{"formula": "tetragonal P1 Te1 U1", "sg": "#139", "xc": "r²SCAN", "remark": "has imaginary modes", "most imaginary phonon frequency [cm-1]": -104, "highest phonon frequency [cm-1]": 325}
{"formula": "tetragonal Co2 Si3", "sg": "#116", "xc": "r²SCAN", "remark": "has imaginary modes", "most imaginary phonon frequency [cm-1]": -131, "highest phonon frequency [cm-1]": 469}
{"formula": "Bi6GeSe10", "sg": "R-3m", "xc": "r²SCAN+rVV10", "remark": "has imaginary modes", "most imaginary phonon frequency [cm-1]": -28, "highest phonon frequency [cm-1]": 185}